Simulation summary

Crystal & Symmetry & Case & Method & Remark & Result \\
\hline
W$_4$Ti (100) surface & I4/m & film 10.6 angstroms in thickness & mBEEF & - & density of states within about 0.2 eV of the Fermi level 0.746 states/eV per atom \\
Sc3AsTe & P21/m & (010) surface, 3.9 Å film & PET-MAD-S 1.6 (machine-learned potential) & - & surface energy 1.0 J/m2 \\
Ni$_2$FeGeO$_6$ & R3 & Sb atom occupying a Ge lattice site (SbGe), sublattice concentration 1/4 & r²SCAN & doubtful & density of states within about 0.4 eV of the Fermi level 0.229 states/eV per atom; spin polarisation near the Fermi level 97.69 %; net spin moment of the cell 33 μB; largest spin moment on one atom 3.995 μB \\
Zn$_2$CdSTe$_2$ (100) surface & Imm2 & film 12.6 angstroms in thickness & r²SCAN & - & ionization energy 5.5 eV \\
Cu$_3$AgLa$_2$As$_4$ & P$\bar{4}$m2 & neutral As vacancy (VAs) (site 1 of 3), 30-site supercell, all Δμ = 0 relative to the elemental phases & HSE & doubtful: it includes the strain energy of another functional's geometry & formation energy 0.5 eV \\
AgCuIn2Se4 & I-42m & - & PET-OMAD-S (machine-learned potential) & - & formation energy -0.4 eV/atom \\
Sn$_2$AuZr$_6$ & P31m & neutral Sn antisite on the Zr site (SnZr) (4-fold site), supercell size: 27 atoms & GGA-PBEsol & - & density of states within about 0.4 eV of the Fermi level 0.858 states/eV per atom \\
RbBS$_3$ (001) surface & P2$_1$/c & film 8.4 angstroms in thickness & HSE & - & surface energy 0.2 J/m2 \\
Al$_2$InAs$_3$ (010) surface & Pmn2$_1$ & film 12.4 angstroms in thickness & LDA & - & ionization energy 5.3 eV \\
Pd$_3$CoFe$_2$ (110) surface & P4/mmm & film 11.2 angstroms in thickness & HSE & - & computed band gap 0.0 eV \\
PdSr$_2$Ba (001) surface & Cmcm & film 10.4 angstroms in thickness & HSE12s & doubtful: it includes the strain energy of another functional's geometry & surface energy 0.3 J/m2 \\
InZnLaCa & F$\bar{4}$3m & Ga atom occupying an In lattice site (GaIn), sublattice concentration 1/8 & GGA-PBEsol & - & substitution energy -0.1 eV \\